Calculated properties

r2SCAN+rVV10 predicts that Mg adatom on a free-standing 1T-HfSe₂ monolayer with a nearest-neighbour Se divacancy across the layer, one vacancy in the top and one in the bottom face (where it lands) has a Bader charge of Mg of 0.80 e, a shortest Mg-Se distance of 2.72 Å and a shortest Mg-Hf distance of 3.05 Å.
DFT (r2SCAN) gives Li on Mg's site next to interstitial H in MgO (Fm-3m) (charge 0) a Bader charge of Mg (one atom 2.8 Å from the defect's centre) of 1.67 e, a Bader charge of O (one atom 3.3 Å from the defect's centre) of -1.67 e, a Bader charge of Mg (mean over 2 atoms 3.3 Å from the defect's centre) of 1.67 e, a Bader charge of Mg (one atom 3.4 Å from the defect's centre) of 1.67 e and a Bader charge of Mg (one atom 3.8 Å from the defect's centre) of 1.67 e.
DFT (r2SCAN) predicts that Mg interstitial in a-SiOCN with 11% H (charge +2, mean over cells' lowest sites) (remark: the glass is a bond-switching model) has a Bader charge of Mg of 1.78 e and a net spin moment of 0.0 μB.
DFT (r2SCAN) gives a pair made of a N-for-As substitution and a Mg-for-Ga substitution in cubic gallium arsenide (charge -1, atom: Mg with 1 N at 2.12 Å and 3 As at 2.62 Å, part of the defect) a Bader charge of Mg (ground state) of 1.57 e.
DFT (r2SCAN) gives amorphous Y₂O₃ with one added Mg atom (charge +2, mean over cells) (remark: a learned potential made the glass) a Bader charge of Mg (at the transition state of migration) of 1.73 e, a net spin moment (at the transition state of migration) of 0.0 μB, a distance from Mg to its nearest atom (at the transition state of migration) of 1.95 Å and a strain energy of the glass (at the transition state of migration) of 5.63 eV.